Simulation summary

formula; system; theory; remark; decadic logarithm of the uptake rate ratio r(Ru(0001))/r(SiOCH) at 250 °C; decadic logarithm of the uptake rate ratio r(Ru(0001))/r(SiOCH) at 350 °C
bare Ru(0001) versus methylated amorphous SiO2 (a model of SiOCH), with 2.8 Si-CH3 and 1.4 OH per nm²; "initial uptake of bis(ethylcyclopentadienyl)ruthenium after the inhibitor 1,2-ethanedithiol (100 Pa; a full layer wherever it stays), precursor at 10 Pa"; transition-state theory on rev-vdW-DF2//r²SCAN+rVV10 (no better than guessing on published processes); "this method missed its lab check on sticking probabilities; first steps on ideal surfaces, not a film's selectivity; one patch of a glass that a learned potential made; the slab may have a lower form; this approach missed its lab check on selectivity; uptake on Ru(0001) is rough; uptake on SiOCH may be too high"; 9.1; 6.9